Computed values

With HSE06+D3(BJ), we obtain for ZrTaSeTe3 in No. 156 (+1% isotropic strain within the (0001) plane) a computed Eg of 0.0 eV.

With DD-PBE0, we obtain for AgGeNS in No. 15 a computed Eg of 1.8 eV.

Calculations on GaBr2I in No. 194 (-1.5% isotropic strain within the (11-20) plane) with mTASK yield a computed Eg of 1.9 eV.

With HSE06 hybrid DFT, we obtain for SrIn2 in No. 141 a computed Eg of 0.0 eV.

With HISS, we obtain for SrRu2GeAs in No. 107 a computed Eg of 0.0 eV.

With vdW-DF3-opt2, we obtain for Cs2RbNbSe3Te in Cm a computed Eg of 1.8 eV.

With DD-r2SCANH, we obtain for PbBiO2F in P21/m (+1.5% uniaxial strain along [001], other dimensions held) a computed Eg of 4.0 eV.

With HSE06 hybrid DFT, we obtain for Bi2O2Se in No. 139 (under biaxial strain of +3% in the (100) plane, other dimensions fixed) a computed Eg of 0.8 eV.

Calculations on Cu2CdSiS2Te2 in No. 42 (under 2 GPa) with HSE06 hybrid DFT yield a computed Eg of 1.2 eV.

Calculations on YScO3 in Imma (at 10 GPa) with HSE06 hybrid DFT yield a computed Eg of 5.4 eV. When YScO3 (amorphous) is measured, the band gap is 6.0 eV (film).

With HISS+SOC, we obtain for Ba2SrSc in No. 216 a computed Eg of 0.0 eV.

With evGW0@r2SCAN, we obtain for ordered Sc0.5In0.25Ga0.25N in No. 12 a computed Eg of 3.1 eV.

With HSE06 hybrid DFT, we obtain for YCuS2 in No. 10 a computed Eg of 2.1 eV.

With LDA (VWN), we obtain for BaMgAlSn2 in I-4m2 a computed Eg of 0.0 eV.

Calculations on TaMoIr2 in No. 65 with HSE06 hybrid DFT yield a computed Eg of 0.0 eV.

Calculations on BeCdGeS3O in P1 (+2% biaxial strain in the (010) plane, other dimensions held) with WC yield a computed Eg of 1.5 eV.

With HSE06 hybrid DFT, we obtain for AlTaO4 in No. 13 a computed Eg of 5.3 eV.

Calculations on Ti4RuPtSi4 in No. 12 with vdW-DF-cx yield a computed Eg of 0.0 eV.

With GW (G₀W₀@r2SCAN), we obtain for Cs2BiOF5 in No. 107 a computed Eg of 5.2 eV.

With PBEsol+DMFT, we obtain for NbRu in Pmmn a computed Eg of 0.0 eV.

With TPSSh, we obtain for SO2 in P212121 (+3% shear strain between [001] and [010]) a computed Eg of 4.0 eV.

Calculations on BaBi2Se4 in No. 166 (lattice parameters set to BaBi2S4 values) with HSE12 yield a computed Eg of 1.2 eV.

Calculations on HfSnSe2Te2 in P-3m1 with rVV10 yield a computed Eg of 0.0 eV.

With mBEEF, we obtain for Pd2HfGe2 in No. 139 a computed Eg of 0.0 eV.